Computed values

Q: What does r2SCAN + T-matrix and Boltzmann transport give for Sc on the Ga site in indium gallium zinc oxide (R3m, #160) (ordered crystal model, 1E20/cm3 uncharged defects, 300 K, relaxation-time approx.) (remark: this method missed its lab check; the real, disordered material conducts heat much less well)?
A: The phonon mean free path ℓ at which the normalised accumulated κ is 50% is 150 nm.